Calculated properties

Y6InAl5 (Immm) | DFT (r2SCAN) | ρλ along the worst axis: 26.7 ×10⁻¹⁶ Ω m²